Calculated properties

Ru6Co6Cu3Ni (No. 42) | DFT-HSE06 | net spin moment: 1.2 μ_B/atom
SrSn2 (No. 164), substitutional arsenic on the tin site, site fraction 1/18 | DFT-PBEsol | electronic DOS in a window of about ±0.4 eV centered on the Fermi energy: 0.217 states/eV per atom
PbMn2I6 (No. 12) | r²SCAN+D3(BJ) | formation energy: -1.1 eV atom⁻¹
TiCuAl (No. 107), substitutional silver on the copper site, site fraction 1/9 | DFT-PBEsol | electronic DOS in a window of about ±0.4 eV centered on the Fermi energy: 0.701 states/eV per atom
Sc10SnSiSe8 (No. 83) | WC (remark: doubtful: it includes the strain energy of another functional's geometry) | mixing energy relative to Sc5SnSe4 and Sc5SiSe4 in the I4/m structure: 0.655 meV per atom
PtCo3Rh2Al6 (No. 38) | HISS (remark: doubtful) | net spin moment: 0.3 μ_B/atom
Ta6AlGe (No. 200), substitutional antimony on the germanium site, site fraction 1/4 | DFT-PBEsol | substitutional energy: 0.2 eV
IrPdSi2 (No. 11), (010)-oriented surface, 3.5 Å thin film | DFT-HSE06 | electronic DOS in a window of about ±0.2 eV centered on the Fermi energy: 0.329 states/eV per atom
Hf2NbSnS8 (No. 10) | rVV10 | incompressibility: 39 GPa
Co5GaAl4 (P4/mmm) | DFT-r2SCAN | lowest zone-centre optic mode frequency (negative when imaginary): 104.7 cm^-1
IrSnSe (No. 14), substitutional arsenic on the tin site, site fraction 1/12 | PET-OMAD-S (machine-learned potential) | substitutional energy: 0.3 eV
Ba15YAu4Ga4 (No. 107) | DFT-HSE06 | electronic DOS in a window of about ±0.4 eV centered on the Fermi energy: 0.801 states/eV per atom
IrPt8 (No. 139) | DFT-HSE06 (remark: doubtful: it includes the strain energy of another functional's geometry) | formation energy: 0.0 eV atom⁻¹
Be2HgZnTeSe3 (Cm) | DFT-r2SCAN | average volume per atom: 23 Å^3/atom
Ti2TaNbN4 (No. 139), substitutional carbon on the nitrogen site (next to 1 Nb, 1 Ta and 4 Ti), site fraction 1/20 | DFT-r2SCAN | a: 4.337 Å | unit-cell parameter c: 8.644 Å | average nearest-neighbor distance at the 6-coordinate dopant site: 2.124 Å | atomic volume change ΔΩ/Ω_0: 0.332 %
ZrMoSi (No. 62), (100)-oriented surface, 13.9 Å thin film | DFT-PBEsol | E_surf: 3.1 J m⁻²
Pd5Ni4 (No. 71), (001)-oriented surface, 10.8 Å thin film | PET-OMat-S (machine-learned potential) | E_surf: 2.0 J m⁻²
perovskite LaYO3 | TASK | computed smallest direct gap: 5.822 eV
K2NiF4-type Ba2ZrO4, substitutional silver on the zirconium site, site fraction 1/5 | MS-PBEl | net spin magnetisation per cell: 1 μB | maximum site-projected spin moment: 0.337 μB
HfPt2S2Se4 (C2/m), sheet, 2 layers | HISS+SOC | VBM depth below vacuum: 6.2 eV
Sn2Se3 (No. 62), (001)-oriented surface, 21.4 Å thin film | DFT-r2SCAN | conduction band minimum below the vacuum level: 4.7 eV
Ta2PdSe6 (No. 12), substitutional arsenic on the selenium site (site 3 of 3), site fraction 1/30 | optB88-vdW | electronic DOS in a window of about ±0.4 eV centered on the Fermi energy: 0.229 states/eV per atom
Ag2HgGeSSe3 (No. 8), substitutional tin on the germanium site, site fraction 1/4 | DFT-r2SCAN | substitutional energy: -0.3 eV
Sc2MoSi2 (No. 127), (100)-oriented surface, 6.7 Å thin film | DFT-HSE06 | computed band gap: 0.0 eV